First-principles data

* OH-terminated α-cristobalite SiO$_{2}$(101), 4.9 single SiOH/nm², reaction OH* + CF3COOH → O2CCF3* + H2O (surface group's replacement), in-plane supercell area 1.63 nm²: ωB97M-V//r2SCAN+rVV10 (remark: not checked against measurements; a higher saddle may lie on the way; the saddle covers only a later part of the step; the saddle covers only part of the step) barrier for the back reaction of the adsorbed products 0.63 eV